## monoclinic Rb₄AuICl₂ (space group P2/m)
r2SCAN+rVV10 results
average volume per atom: 39.6 A^3/atom

## monoclinic Ba₂SrPbSe₄ (space group P2/m)
r2SCAN meta-GGA results
r²SCAN energy gap without spin-orbit interaction: 2.46 eV

## monoclinic Rb₂NiHCl₆ (space group C2/m)
r2SCAN+U+rVV10 results
separation of the two highest valence bands in the VBM spin channel: 0.00 eV

## RbAgHgBr5 (space group C2/c)
r2SCAN+rVV10 results
average Bader volume of Rb: 28.8 Å3
average Bader volume of Ag: 18.3 Å3
average Bader volume of Hg: 26.6 Å3
average Bader volume of Br: 37.5 Å3